Al<sub>3</sub>Co<sub>3</sub>TaTi (Pmm2) was studied in EAM (force field) (remark: doubtful: it relaxed to a cell whose proportions differ from the given one's by over 8%), where its volume equals 14.5 Å³ per atom.
Within GGA-PBE, NaMn7O7F (P3m1) (+1.6% uniaxial strain along [0001], other dimensions held) (remark: not the ground state) is found to have a largest spin moment on one atom of 4.017 μB, an energy relative to the unstrained cell of 1.093 meV/atom and a uniaxial stress, positive in tension of 1.752 GPa.
Within DFT-LDA, Cd<sub>4</sub>Sc (I4/m) is found to have a density of states at the Fermi level of 0.521 states/eV per atom.
AlLaSi (I4<sub>1</sub>md) was studied in PET-MAD-S 1.6 (machine-learned potential), where its volume equals 23.1 Å³ per atom.
B4N3P (P-6m2) was studied in GFN1-xTB (tight binding) (remark: doubtful: it relaxed to a cell whose proportions differ from the given one's by over 8%), where its bulk modulus equals 117 GPa.
Within GGA-PBEsol, ordered In<sub>1.5</sub>Al<sub>0.5</sub>O<sub>3</sub> (R3) is found to have a volume of 11.6 Å³ per atom.
Within GGA-PBEsol, ordered Rb<sub>0.5</sub>Li<sub>0.5</sub>TaO<sub>3</sub> (P4/mmm) is found to have a volume of 12.6 Å³ per atom.
Within DFT-LDA, Ta3V (P2/m) (+1.6% biaxial strain in the (001) plane, other dimensions held) is found to have a density of states within about 0.2 eV of the Fermi level of 1.516 states/eV per atom.
A 2D form of GeSe (+3% biaxial strain in its plane) was studied in MS2, where its electron affinity equals 3.56 eV.
Within GGA-PBE, ScGaO3 (R3c) (on the lattice of InGaO3) is found to have a mean distance to the nearest neighbour of 1.999 Å and a mean distance from the Sc site to its 6 nearest neighbours of 2.153 Å.
SnZnO<sub>3</sub> (C2/m) was studied in GGA-PBEsol, where its bulk modulus equals 129 GPa.
Within GGA-PBE, FeAuCoGe<sub>2</sub> (Pmma) is found to have a net moment of 0.00 μB per atom.